First-principles data

inward transport of carbon atoms at the (0001)-oriented titanium surface, C coverage 1.9 × 10¹⁴ cm⁻², on-surface → subsurface (to 2.15 Å depth), lowest-energy site for each; rev-vdW-DF2 (remark: this method missed its lab check; magnetic, but relaxed without spin); overall barrier (without zero-point energy) 0.14 eV; zero-point correction to the barrier -0.02 eV; rate prefactor (300 °C) 6.9e+12 s⁻¹
Nb(110) with a terrace Br density of 0.8 per nm², etch step *NbBr2 + *Br → NbBr3(g) (the Nb is an adatom, and takes Br from the terrace), surface area of 1.23 nm² per cell; r2SCAN+rVV10 (remark: not checked against measurements; a higher saddle may lie on the way; the open-shell product is less sure); overall barrier (largest rise from any state to a later one, desorption included) 6.51 eV
hydroxylated bixbyite In2O3(111), with 3.4 bridging OH per nm², etch step *In + *OH + HCl(g) + H2O(g) → *In-Cl + H2O(g) + H2O(g) (HCl turning OH into H2O, with H2O as the proton's relay), 1.78 nm² cell; rev-vdW-DF2//r2SCAN+rVV10 (remark: not checked against measurements; a higher saddle may lie on the way; includes a rearrangement after desorption; no saddle was found; the barrier from the intact adsorbed state is unknown); overall barrier (largest rise from any state to a later one, desorption included) 1.31 eV
alpha-AlF$_3$ (01$\bar{1}$2), 5-fold coordinated site, ligand transfer F* + Al(C2H5)3 → C2H5* + AlF(C2H5)2, which hands C2H5 to a top Al atom (originally bonded to 5 F), surface area of 1.92 nm² per cell; r2SCAN+rVV10 (remark: this method missed its lab check on barriers; a higher saddle may lie on the way; a lower path may exist; a more strongly bound state lies off this path; the product has a lower form); overall barrier (largest rise from any state to a later one, desorption included) 3.31 eV
LiF (100), ligand transfer F* + SiCl2(CH3)2 → Cl* + SiFCl(CH3)2, which hands Cl to a top Li atom (originally bonded to 5 F), surface area of 1.18 nm² per cell; HSE06-D3(BJ)//r2SCAN+rVV10 (remark: r2SCAN+rVV10 missed its lab check on barriers; a lower path may exist; the product has a lower form); overall barrier (largest rise from any state to a later one, desorption included) 2.03 eV
Ru(0001) with a terrace I density of 1.0 per nm², etch step *Ru + *I → RuI(g) (the Ru is an adatom, and takes I from the terrace), surface area of 1.01 nm² per cell; r2SCAN+rVV10 (remark: not checked against measurements; the open-shell product is less sure; the products lie above the transition state; the saddle covers only part of the step); overall barrier (largest rise from any state to a later one, desorption included) 6.03 eV
Si(100)-2×1 slab with the dangling bond of every dimer atom saturated by one H, reaction Si-H* + SiH2(NMe2)2 → Si-SiH2(NMe2)* + HNMe2 (ligand exchange on a hydrogen-ended surface), in-plane supercell area of 1.18 nm²; rev-vdW-DF2//r2SCAN+rVV10 (remark: not checked against measurements; a higher saddle may lie on the way; includes a rearrangement after desorption); overall barrier (largest rise from any state to a later one, desorption included) 0.92 eV
RuAl(110) at a terrace Cl density of 1.0 per nm², etch step *RuCl + *Cl → RuCl2(g) (the Ru is an adatom, and takes Cl from the terrace), surface area of 1.00 nm² per cell; r2SCAN+rVV10 (remark: not checked against measurements; a higher saddle may lie on the way; a lower path may exist; its electronic state is in doubt; r2SCAN+rVV10's magnetism here may be an artefact; the open-shell product is less sure); overall barrier (largest rise from any state to a later one, desorption included) 4.82 eV
hydroxylated α-Al$_2$O$_3$(0001) surface (15.3 bridging OH nm⁻²), reaction O-H* + Sb(NMe2)3 → O-Sb(NMe2)2* + HNMe2 (first ligand exchange), A = 1.37 nm² per surface cell; RPBE//r2SCAN+rVV10 (remark: r2SCAN+rVV10 missed its lab check on barriers; includes a rearrangement after desorption); overall barrier (largest rise from any state to a later one, desorption included) 1.56 eV
α-cristobalite SiO2(101) with 4.9 single silanols per nm², reaction O-SiH2(NEt2)* + OH → O-SiH2(NEtCHMe)* + H2O (hydrogen abstraction by a radical; following O-H* + SiH2(NEt2)2 → O-SiH2(NEt2)* + HNEt2; the grafted Si is bonded to one O of the surface), 1.63 nm² cell; RPBE//r2SCAN+rVV10 (remark: not checked against measurements; no saddle was found); overall barrier (largest rise from any state to a later one, desorption included) 0.06 eV
GaN(0001) with 0.75 ML Cl (relative to top-layer Ga), ligand transfer Cl* + Hacac → acac* + HCl, which hands acac to a top Ga atom (originally bonded to 3 N and 2 Cl), surface area of 1.05 nm² per cell; ωB97M-V//r2SCAN+rVV10 (remark: r2SCAN+rVV10 missed its lab check on barriers; a higher saddle may lie on the way; includes a rearrangement after desorption; other bonds change too; the polar slab has an unscreened field); overall barrier (largest rise from any state to a later one, desorption included) 0.70 eV
H penetration into MnP-type RhSi through its Si-terminated (011) surface, b < a < c setting, least strongly bound atom of a 10.1 nm⁻² H adlayer (8/cell), the rest staying adsorbed, lowest-energy surface site → lowest-energy site ≤ 2.15 Å deep; BEEF-vdW on rescaled rev-vdW-DF2 geometries (remark: not checked against measurements); overall barrier (without zero-point energy) 1.00 eV
outward migration of phosphorus at Pd(111), from the preferred subsurface site in the top 2.15 Å to the preferred adsorption site, at 1.7 P atoms per nm²; BEEF-vdW on rescaled rev-vdW-DF2 geometries (remark: not checked against measurements); overall barrier (without zero-point energy) 1.32 eV
InF$_3$ (01$\bar{1}$2), ligand transfer F* + Ga(CH3)3 → CH3* + GaF(CH3)2, which hands CH3 to a top In atom (originally bonded to 6 F), surface area of 1.17 nm² per cell; r2SCAN+rVV10 (remark: this method missed its lab check on barriers; a higher saddle may lie on the way; a ligand has nearly transferred in the adsorbed state; a more strongly bound state lies off this path; the barrier may be largely the molecule's release from another site; the saddle may be that of another motion); overall barrier (largest rise from any state to a later one, desorption included) 1.67 eV
HfF4(100), ligand transfer F* + BBr3 → Br* + BFBr2, which hands Br to a top Hf atom (originally bonded to 6 F), 1.52 nm² cell; RPBE//r2SCAN+rVV10 (remark: r2SCAN+rVV10 missed its lab check on barriers; a lower path may exist; a more strongly bound state lies off this path); overall barrier (largest rise from any state to a later one, desorption included) 0.81 eV
migration of the F atom deeper into IrSi at its Si-terminated (011) surface, lattice parameters ordered b < a < c, 1.3 atoms nm⁻² F, F moving from its lowest-energy site at 0–2.15 Å depth to its lowest-energy site at 2.15–4.3 Å depth; BEEF-vdW on rescaled rev-vdW-DF2 geometries (remark: not checked against measurements; a host atom moved far off its site; a whole plane shifted sideways, so it may depend on the slab's size); overall barrier (without zero-point energy) 0.96 eV